Simulation summary

## GaCuOS in P2_1/c, No. 14
DFT (r2SCAN) results
mean Bader basin volume (Cu): 13.4 Å³
mean Bader basin volume (Ga): 11.0 Å³
mean Bader basin volume (O): 16.8 Å³
mean Bader basin volume (S): 25.8 Å³

## La2SnI8 in C2/m
r²SCAN+rVV10 results
field gradient Vzz (La): -4.73 ×10²¹ V/m²
field gradient's asymmetry (La): 0.62
quadrupole coupling size (La): 23.6 MHz
highest NQR line (La): 4.85 MHz
field gradient Vzz (Sn): 4.73 ×10²¹ V/m²
field gradient's asymmetry (Sn): 0.14

## o'-P2O5
r²SCAN+rVV10 results
shear modulus: 43.7 GPa
Young's modulus: 101 GPa
Poisson ratio: 0.16
density: 2.98 g/cm³
hydrostatic bulk modulus: 38.0 GPa
universal anisotropy index: 1.8
lab value: density = 2.89 g/cm³ (O′ (orthorhombic)); P2O5 (amorphous): shear modulus = 12.1 GPa, Young's modulus = 31.1 GPa, Poisson's ratio = 0.29 (293 K), bulk modulus = 24.8 GPa (293 K)

## OsO2 in Pa-3, No. 205
DFT (r2SCAN) results
plasma frequency: 3.20 eV
rms Fermi velocity: 2.85 ×10⁵ m/s
resistivity times mean free path: 14.8 ×10⁻¹⁶ Ω m²

## MgCa3O4 in Pmmm, No. 47
DFT (r2SCAN) results
volume: 12.8 Å³/atom

## NiCe2CsS5 in Immm, No. 71
DFT (r2SCAN) results
band centre from the Fermi level (filled shells, Ni 3d): -2.84 eV
electrons per atom (filled shells, S 3p): 4.7
band centre from the Fermi level (filled shells, S 3p): -2.66 eV

## C19H14O3 in P-1, No. 2
r²SCAN+rVV10 results
distance to the next valence band: 0.18 eV

## ZrCuYS4 in Imma, No. 74
DFT (r2SCAN) results
field gradient Vzz (Zr): -3.90 ×10²¹ V/m²
field gradient's asymmetry (Zr): 0.49
quadrupole coupling size (Zr): 16.6 MHz
highest NQR line (Zr): 4.77 MHz

## Cu6La2P3 in P-62m, No. 189
DFT (r2SCAN) results
reflectance (450 nm): 45 %
reflectance (550 nm): 44 %
reflectance (633 nm): 43 %
reflectance (650 nm): 42 %

## Nb2Ta3Ti in Cmmm, No. 65
DFT (r2SCAN) results
sizes of spin moments (with spin-orbit coupling, Ti): 0.63 μB

## AuSO4 in Pbca, No. 61
r²SCAN+rVV10 results
mean electron effective mass: 20.00 m_e

## Ga3IrSr3 in C2/m, No. 12
DFT (r2SCAN) results
calculated band gap: 0.00 eV

## AlAg5Sc6 in Cmmm, No. 65
DFT (r2SCAN) results
mean Bader basin volume (Sc): 12.2 Å³
mean Bader basin volume (Ag): 27.8 Å³
mean Bader basin volume (Al): 26.5 Å³

## NbCe3O7 in Cmcm, No. 63
r²SCAN+U shifted to the HSE06 gap results
calculated onset above band gap: 0.02 eV
onset of direct absorption at 10 per μm: 5.48 eV
direct absorption at 589 nm: 1.4 per μm
efficiency of an ideal solar cell 0.5 μm thick by direct absorption: 17.9 %

## Zn23Lu6 in Fm-3m, No. 225
DFT (r2SCAN) results
colour CIELAB (L*): 83
colour CIELAB (a*): -1
colour CIELAB (b*): 1
colour CIELAB (C*): 2

## HgMgBaF6 in Imma, No. 74
DFT (r2SCAN) results
quadrupole coupling size (Mg): 4.33 MHz
highest NQR line (Mg): 1.25 MHz

## In3PdIr2Y3 in P-62m, No. 189
DFT (r2SCAN) results
mean interband ε2 from 800 to 2500 nm: 36

## YGe2TaO8 in I-4m2
r²SCAN shifted to the HSE06 gap results
refractive index at 589 nm (across c): 1.95
refractive index at 589 nm (along c): 2.06

## columbite Nb2CoO6
r²SCAN+U results
mean spins with what they induce (Co): 3 μB

## Zn11IrY in C2/m, No. 12
DFT (r2SCAN) results
permittivity at 633 nm (ε1): -9.5
permittivity at 633 nm (ε2): 18

## Cs4Y3NpS8 in R-3m
r²SCAN+rVV10 results
mean electron effective mass: 0.54 m_e

## AuLa5Se4 in Immm, No. 71
r²SCAN+rVV10 results
colour CIELAB (L*): 56
colour CIELAB (a*): 14
colour CIELAB (b*): 10
colour CIELAB (C*): 17

## C2H7N4O5PZn in P2_1/c, No. 14
hybrid DFT (HSE06) results
calculated band gap: 6.19 eV

## Ag2IrLa6 in P2_1/c, No. 14
DFT (r2SCAN) results
electrons per atom (filled shells, La 5d): 2.2
band centre from the Fermi level (filled shells, La 5d): -1.49 eV
electrons per atom (filled shells, La 4f): 0.1
band centre from the Fermi level (filled shells, La 4f): -1.65 eV
electrons per atom (filled shells, Ir 5d): 7.9
band centre from the Fermi level (filled shells, Ir 5d): -3.21 eV